{"formula": "Cu5ZnO8", "sg": "I-4m2", "case": "Ni substituting for Cu (4-fold site), 1 in 10", "xc": "DFT-PBEsol", "remark": "doubtful", "ΔE_sub [eV]": -0.57}
{"formula": "intermetallic Rh₂Pt₉Au", "sg": "P4/mmm, No. 123", "case": "neutral N interstitial, 24-atom cell", "xc": "r2SCAN-L", "density of states within about 0.4 eV of the Fermi energy [states/eV per atom]": 1.291}
{"formula": "BiSb2Te4", "sg": "R-3m", "xc": "DFT-r2SCAN", "remark": "doubtful: it includes the strain energy of another functional's geometry", "E_form [eV per atom]": -0.09}
{"formula": "LiAuS2", "sg": "C2/m", "case": "(100) surface, 13.4 Å film", "xc": "DFT-HSE06", "CBM depth below vacuum [eV]": 5.27}
{"formula": "intermetallic Mg₄Pd₂GaAl", "sg": "P-6m2, No. 187", "case": "Pt-on-Pd substitution (next to 3 Al and 8 Mg), 1 in 8", "xc": "HSE03", "remark": "doubtful", "density of states within about 0.4 eV of the Fermi energy [states/eV per atom]": 0.245}
{"formula": "Nb4W3Mo4", "sg": "C2/m", "xc": "DFT-r2SCAN", "cell volume per atom [Å3/atom]": 16.4}
{"formula": "intermetallic Rh₄Co", "sg": "R-3m, No. 166", "case": "(11-20) face, 6.6 Å film", "xc": "DFT-PBEsol", "work function Φ [eV]": 4.57}
{"formula": "Zr₂V₂Cu₃AgGa₈", "sg": "Fmm2, No. 42", "xc": "DFT-HSE06", "computed electronic band gap [eV]": 0.00}